Simulation summary

According to PBE+D3(BJ), a nanosheet of HfSSe (P3m1) (1L) has a cleavage energy E_cl of 0.41 J m⁻². According to PBEsol, the (010) facet of TiVS2 (Pmc21) (5.8 Å slab) has a surface energy σ of 1.89 J m⁻². When HfO2 (phase not stated) is measured, the electron affinity is 2.7 eV. At the PBE level, the (100) facet of HfO2 (Pca21) (10.4 Å slab) shows an electron affinity χ of 2.98 eV. At the PBEsol level, Mg2ZnCd3O6 (Cm) shows a mean atomic volume of 13.9 A^3/atom. According to PBE, the (11-20) facet of Al5P3As2 (R3m) (5.9 Å slab) has an electron affinity χ of 5.29 eV. As measured, ZrO2 (phase not stated) has a band gap of 5.8 eV (indirect). According to HSE06@PBE, anatase-type ZrO2 (I41/amd) has a theoretical band gap E_g of 5.93 eV. At the RPBE level, the (001) facet of rutile VO2 (7.1 Å slab) shows a surface energy σ of 1.11 J m⁻². According to PBEsol, Mg3Zn2O5 (I4/mmm) has a lattice constant a of 2.999 Å, a length of lattice vector c of 21.15 Å, a calculated density of 4.951 g/cm3, an average nearest-neighbour interatomic distance of 2.109 Å and a shortest nearest-neighbor distance of 2.099 Å. According to PBE, a neutral native Sr interstitial (Sr_{i}) in SrMg2As2 (P-3m1) (-3% biaxial strain in the (0001) plane of the ordered structure, 30-atom supercell, referenced to the pure elements) has an E_f of 3.23 eV. At the PET-MAD-S 1.6+D3(BJ) (machine-learned potential) level, a nanosheet of LaScTe3 (P3m1) (layer count 2) shows a cleavage energy E_cl of 0.27 J m⁻². At the SevenNet-0 (machine-learned potential) level, a substitutional P impurity at the Sb site (P_{Sb}) in FeSb (Cmcm) (1 of 16 replaced) shows a ΔE_sub of -0.96 eV. At the PBE+D3(BJ) level, the (11-20) surface of KO3Br (R3m) (12.1 Å film) shows an ionization potential of 6.64 eV.